DFT results

We ran r2SCAN+D3(BJ) on ordered ReS1.5Se0.5 in R3m and found that its ΔE_f is -0.35 eV per atom.